added hydrogen atom in amorphous Cu₆₀Zr₄₀, mean over cells, no tunneling by RPBE + harmonic transition-state theory on rescaled r2SCAN geometries and vibrations (remark: the same calculation in r2SCAN missed its lab check on diffusion barriers; for H in metallic glasses such barriers are mostly above the measured ones; a learned potential made the glass; may be off by several orders of magnitude) → diffusion coefficient at 25 °C as log₁₀(D/(m²/s)) -18.3, diffusion coefficient at 100 °C as log₁₀(D/(m²/s)) -15.9, diffusion coefficient at 400 °C as log₁₀(D/(m²/s)) -11.6
Co in P6₃/mmc, Sᵢ diffusion, ferromagnetic, in the slowest direction, along [001] by RPBE + harmonic transition-state theory (remark: not checked against measurements; most of the impurity would be trapped at vacancies, so a measured diffusivity would be lower) → log₁₀[D(100 °C)/(m² s⁻¹)] -18.1, log₁₀[D(400 °C)/(m² s⁻¹)] -13.3, log₁₀[D(800 °C)/(m² s⁻¹)] -11.1, Arrhenius activation energy Ea of diffusion at 400 °C 0.80 eV, log₁₀[D₀/(m² s⁻¹)] at 400 °C -7.3
Al₃Sc intermetallic in Pm3̄m, Brᵢ diffusion, at rest Br takes a site of Al and pushes that atom out by PBEsol + harmonic transition-state theory on rescaled r2SCAN geometries and vibrations (remark: not checked against measurements; the small cell strains the saddle, raising its energy; most of the impurity would be trapped at vacancies, so a measured diffusivity would be lower) → log₁₀[D(100 °C)/(m² s⁻¹)] -22.8, log₁₀[D(400 °C)/(m² s⁻¹)] -16.0, log₁₀[D(800 °C)/(m² s⁻¹)] -12.8, Arrhenius activation energy Ea of diffusion at 400 °C 1.13 eV, log₁₀[D₀/(m² s⁻¹)] at 400 °C -7.5
Ag in Fm-3m, N migration by the interstitial mechanism by PBEsol + harmonic transition-state theory on rescaled r2SCAN geometries and vibrations (remark: the same calculation in r2SCAN missed its lab check on diffusivities) → log₁₀[D(100 °C)/(m² s⁻¹)] -14.7, log₁₀[D(400 °C)/(m² s⁻¹)] -10.9, log₁₀[D(800 °C)/(m² s⁻¹)] -9.2, Arrhenius activation energy Ea of diffusion at 400 °C 0.63 eV, log₁₀[D₀/(m² s⁻¹)] at 400 °C -6.3
WC in P-6m2, B migration by the interstitial mechanism, on the way B takes a site of C and pushes that atom out, in the slowest direction, along [001] by RPBE + harmonic transition-state theory on rescaled r2SCAN geometries and vibrations (remark: not checked against measurements; a lower path may have been missed) → log₁₀[D(100 °C)/(m² s⁻¹)] -76.2, log₁₀[D(400 °C)/(m² s⁻¹)] -44.8, log₁₀[D(800 °C)/(m² s⁻¹)] -30.2, Arrhenius activation energy Ea of diffusion at 400 °C 5.21 eV, log₁₀[D₀/(m² s⁻¹)] at 400 °C -5.8
titanium aluminum carbide Ti₂AlC in P6₃/mmc, Clᵢ diffusion, in the fastest direction, within the (001) plane by r2SCAN + harmonic transition-state theory (remark: not checked against measurements; one saddle of the network is mostly a move of host atoms, with an assumed prefactor; a lower path may have been missed; most of the impurity would be trapped at vacancies, so a measured diffusivity would be lower) → log₁₀[D(100 °C)/(m² s⁻¹)] -21.1, log₁₀[D(400 °C)/(m² s⁻¹)] -14.2, log₁₀[D(800 °C)/(m² s⁻¹)] -11.0, Arrhenius activation energy Ea of diffusion at 400 °C 1.16 eV, log₁₀[D₀/(m² s⁻¹)] at 400 °C -5.5
added carbon atom in amorphous Ru₇₂B₂₈, mean over cells, no tunneling by PBEsol + harmonic transition-state theory on rescaled r2SCAN geometries and vibrations (remark: not checked against measurements; a site's energy may be too low, if the glass itself settled; a most stable site has a host atom moved to another place, and a lower one may have been missed; for H in metallic glasses such barriers are mostly above the measured ones; a learned potential made the glass; may be off by several orders of magnitude) → diffusion coefficient at 25 °C as log₁₀(D/(m²/s)) -36.2, diffusion coefficient at 100 °C as log₁₀(D/(m²/s)) -30.2, diffusion coefficient at 400 °C as log₁₀(D/(m²/s)) -19.7